DFT results

TiN(100) (clean surface), reaction RuO4 → RuO3* + O* at a full inhibitor layer of bis(dimethylamino)dimethylsilane (bound by SiMe2(NMe2)2 → SiC4H12N* + C2H6N*; 1.1 per nm²), less one molecule per cell,, 1.78 nm² surface unit cell by r²SCAN+rVV10 (remark: not checked against measurements; from a constrained structure, not a true saddle; its electronic state is in doubt; other bonds change too) -> transition-state energy (relative to the separated reactants) -7.51 eV, shift of the transition-state energy by the inhibitor (inhibited less uninhibited surface, each at its best site) -0.52 eV
amorphous HfO2 with 6.7 OH per nm², reaction Hf(NMe2)4 → HfC8H24N4(H)* (in which the surface's O-H bond parts, with what it took from the surface in brackets; Hf(NMe2)4 = tetrakis(dimethylamido)hafnium) at a full inhibitor layer of hexanethiol (bound by HexSH + OH* → C6H13S* + H2O; 4.2 per nm²), less one molecule per cell,, 1.19 nm² cell by rev-vdW-DF2//r²SCAN+rVV10 (remark: not checked against measurements; from a constrained structure, not a true saddle; one patch of a glass that a learned potential made; the reference layer relaxed to a lower form; the top may be a constrained point on the way into the layer) -> transition-state energy (relative to the separated reactants) -0.31 eV, shift of the transition-state energy by the inhibitor (inhibited less uninhibited surface, each at its best site) 1.57 eV
amorphous SiO2 with 4.1 OH per nm², reaction O-H* + HfCl4 → O-HfCl3* + HCl at a full inhibitor layer of 2,2,6,6-tetramethyl-3,5-heptanedione (enol) (bound by Hthd + OH* → C11H19O2* + H2O; 1.4 per nm²), 1.45 nm² cell by r²SCAN+rVV10 (remark: not checked against measurements; a higher saddle may lie on the way; an unconfirmed saddle; one patch of a glass that a learned potential made; the reference layer relaxed to a lower form; the slab has a lower form) -> transition-state energy (relative to the separated reactants) -0.41 eV, activation barrier (from the adsorbed state) 0.62 eV, shift of the transition-state energy by the inhibitor (inhibited less uninhibited surface, each at its best site) 0.32 eV
Si(100)-(2×1), with one H on each dimer atom, carrying the product of Si-H* + MoCl5 → Si-MoCl4* + HCl, reaction MoCl4* + H2 → MoHCl3* + HCl, 1.18 nm² surface unit cell by HSE06-D3(BJ)//r²SCAN+rVV10 with a ωB97M-V cluster correction (remark: not checked against measurements) -> transition-state energy (relative to the separated reactants) 0.81 eV, reaction energy (from the separated reactants to the adsorbed products) 0.52 eV, reaction energy (from the separated reactants to the separated products) 0.71 eV, desorption energy of the gaseous product 0.19 eV
clean tungsten (110) surface, reaction [S]* + Hf(MeCp)2Me(OMe) → Me* + [S]Hf(MeCp)2(OMe)* (Hf(MeCp)2Me(OMe) = methoxo(methyl)bis(methylcyclopentadienyl)hafnium) at a full inhibitor layer of butanethiol (bound by BuSH → C4H9* + S* + ½ H2; 2.7 per nm²), 1.48 nm² surface unit cell by optB88-vdW//r²SCAN+rVV10 (remark: not checked against measurements; from a constrained structure, not a true saddle) -> transition-state energy (relative to the separated reactants) 0.17 eV, activation barrier (from the adsorbed state) 1.30 eV
clean copper (111) surface, reaction Hf(OtBu)4 → C16H35HfO4* + H* (by C-H scission; Hf(OtBu)4 = tetrakis(tert-butoxo)hafnium) at a full inhibitor layer of acetylacetone (enol) (bound by Hacac → C5H7O2* + ½ H2; 2.7 per nm²), less one molecule per cell,, 1.48 nm² surface unit cell by r²SCAN+rVV10 (remark: not checked against measurements; the inhibitors move aside, over an unknown barrier) -> transition-state energy (relative to the separated reactants) 0.46 eV, activation barrier (from the adsorbed state) 1.51 eV, shift of the transition-state energy by the inhibitor (inhibited less uninhibited surface, each at its best site) 0.80 eV, reaction energy (from the separated reactants to the adsorbed products) -0.30 eV
clean molybdenum (110) surface, reaction Mo(CO)6 → Mo(CO)5* + CO* at a full inhibitor layer of trimethoxy(propyl)silane (bound by Si(nPr)(OMe)3 → SiC5H13O2* + CH2O* + ½ H2; 2.0 per nm²), 1.54 nm² surface unit cell by rev-vdW-DF2//r²SCAN+rVV10 (remark: not checked against measurements; from a constrained structure, not a true saddle; other bonds change too; the inhibitors move aside, over an unknown barrier; the top may be a constrained point on the way into the layer) -> transition-state energy (relative to the separated reactants) 0.53 eV, shift of the transition-state energy by the inhibitor (inhibited less uninhibited surface, each at its best site) 5.15 eV
Cu2O(100) surface bearing 5.6 bridging OH groups per nm², representing the native oxide of copper, reaction [C4H9S]* + MoCl5 → Cl* + [C4H9S]MoCl4 at a full inhibitor layer of butanethiol (bound by BuSH + OH* → C4H9S* + H2O; 5.6 per nm²), 1.43 nm² surface unit cell by optB88-vdW//r²SCAN+rVV10 (remark: not checked against measurements; a higher saddle may lie on the way; a surface atom is drawn up, over an unknown barrier; from a constrained structure, not a true saddle; includes a rearrangement of the surface; the top may be a constrained point on the way into the layer) -> transition-state energy (relative to the separated reactants) 2.17 eV